Formula	Symmetry	Method	Computed least direct gap [eV]
AgCuInGaTe4	I-4	HSE	1.11